Calculated properties

Compound & Space group & Functional & Result \\
\hline
intermetallic CaMg$_{5}$Bi$_{4}$ & P-3m1, trigonal & r²SCAN+rVV10 & electron mass (in the ab plane) 0.23 m_e; electron mass (along c) 0.59 m_e \\
KH2Br & Pmmn & r²SCAN+rVV10 & electron mass (along a) 0.50 m_e; electron mass (along b) 0.56 m_e; electron mass (along c) 0.67 m_e \\